rMGGAC gives CoGa₂ (#123) (+1% biaxial strain in the (110) plane) a density of states within about 0.2 eV of the Fermi energy of 0.521 states/eV per atom and a mean magnitude of the group velocity on the Fermi surface of 5.480 10⁵ m/s. optB88-vdW gives LaCo2Sn2B (P4/mmm) (on the lattice of LaCo2Ga2B) a density of states within about 0.2 eV of the Fermi energy of 0.798 states/eV per atom, a spin polarisation in the vicinity of the Fermi level of -49.12 % and a largest atomic spin magnetic moment of 0.416 Bohr magnetons. r2SCAN meta-GGA gives Ti₂Cr (#63) (-2.4% uniaxial strain along [010]) a density of states within about 0.2 eV of the Fermi energy of 1.249 states/eV per atom, a total energy per atom referenced to zero strain of 3.300 meV per atom and a longitudinal stress in uniaxial tension (+) or compression (−) of -3.105 GPa. GGA-PBEsol gives Ti₂Sn (#194) (-3% biaxial strain in the (0001) plane) a density of states within about 0.2 eV of the Fermi energy of 0.585 states/eV per atom, a total energy per atom referenced to zero strain of 34.62 meV per atom and an average in-plane stress (tensile positive) of -11.16 GPa. HISS predicts that RuPd (#166) has a density of states within about 0.2 eV of the Fermi energy of 0.955 states/eV per atom and a mean magnitude of the group velocity on the Fermi surface of 5.198 10⁵ m/s. GGA-PBEsol gives RuPt (P4/mmm) (+1.8% shear strain between [100] and [001]) a density of states within about 0.2 eV of the Fermi energy of 1.342 states/eV per atom, a mean magnitude of the group velocity on the Fermi surface of 4.821 10⁵ m/s, a total energy per atom referenced to zero strain of 3.327 meV per atom and a shear stress σs of 4.104 GPa. vdW-DF-cx gives NbMo₃CN (#44) a density of states within about 0.2 eV of the Fermi energy of 0.414 states/eV per atom. GGA-PBEsol gives Cu₂HgPbS₄ (#121) a density of states within about 0.2 eV of the Fermi energy of 0.295 states/eV per atom, a GH of 20.18 GPa, a Young's modulus (Voigt–Reuss–Hill average) of 55.13 GPa, a c11 of 84.55 GPa, a c12 of 60.39 GPa and a c13 of 60.45 GPa.